Simulation summary

Task: estimate the HSE06+D3 result for Ti13P2S27 (space group R3, no. 146).
Answer: cell volume per atom 19.6 Å³ per atom

Task: estimate the PBEsol, at the ground state's structure result for LuGdO3 (space group R-3, no. 148).
Answer: estimated energy of the trivalent cerium 5d state below the bottom of the conduction band 0.25 eV

Task: estimate the r²SCAN result for B2CS(112) surface (space group I-42d, no. 122).
Answer: E_surf 1.82 J/m^2

Task: estimate the r²SCAN result for Ti4Au2Al3 (space group I4/mmm).
Answer: elastic shear modulus 60 GPa and E-modulus 155 GPa

Q: What does r²SCAN+U+rVV10 give for W2La5O12(10-1) surface (space group C2/m, no. 12)?
A: The E_surf is 1.29 J/m^2.

Task: estimate the r²SCAN result for La2TiWO7Cl2 (space group P42/m).
Answer: magnetic moment 0.00 Bohr magnetons per atom

Task: estimate the r²SCAN result for TiAlScO5(011) surface (space group Pnma, no. 62).
Answer: E_surf 1.05 J/m^2

Q: What does r²SCAN+D4 give for a neutral Se-site vacancy in GeSe (space group R-3m, no. 166) (Se-rich)?
A: The E_f is 2.28 eV.